Computed values

Rh₅Sn₂Ge [#55]
functional: DFT (r2SCAN)
DOS at E_F: 0.83 per eV per atom

HfNiAl [#189]
functional: DFT (r2SCAN)
remark: metallic, and in good metals electrons carry most of the heat
K/G: 1.87
longitudinal sound velocity v_L: 5.34 km/s
transverse elastic wave velocity v_t: 2.98 km/s
Debye-averaged speed of sound: 3.32 km/s
Debye characteristic temperature: 397 K
κ_min: 1.0 W/mK

Sc2ZrAs2 [P4/mbm]
functional: DFT (r2SCAN)
optical reflectivity R at 450 nm: 39 %
optical reflectivity R at 550 nm: 44 %
optical reflectivity R at 633 nm: 45 %
optical reflectivity R at 650 nm: 45 %

Li₄NiMn₃(PO₄)₄ [#6]
functional: r2SCAN+U
hole effective mass along the c axis: 4.8 mₑ
b-axis hole effective mass: 7.7 mₑ

Sr2Ru3O10 [P-1]
functional: DFT (r2SCAN)
magnetic moment per atom: 0.00 Bohr magnetons per atom

Sc₆Ru₅Pt [#65]
functional: DFT (r2SCAN)
unscreened free-electron (Drude) plasma energy: 6.27 eV
minimum unscreened plasma energy over polarizations: 6.07 eV
energy of the lowest plasmon mode: 11.45 eV
solar energy absorption of an opaque layer: 41 %
visible light transmission (VLT) through a 10 nm film: 35 %
hyperbolic window width: 0.00 eV

U(PO₄)F₂ [#59]
functional: r2SCAN+rVV10
magnetic moment per atom: 0.00 Bohr magnetons per atom

CaTi11O20 [P-1]
functional: hybrid DFT (HSE06)
highest Ti on-site moment magnitude within atom-centered spheres: 0.64 μ_B

Rh5Ir6Zn [Immm]
functional: DFT (r2SCAN)
DOS at the Fermi level (SOC included): 1.09 per eV per atom
E_coh (SOC): 5.55 eV atom⁻¹

Ca2LaPd9 [R-3m]
functional: DFT (r2SCAN)
La NQCC (absolute value): 57.2 MHz
frequency of the uppermost La NQR line: 12.3 MHz

indium monofluoride [#176]
functional: r2SCAN+rVV10
computed bandgap: 1.16 eV

Y2FeIn3 [P63/mmc]
functional: DFT (r2SCAN)
heat of formation: -0.35 eV atom⁻¹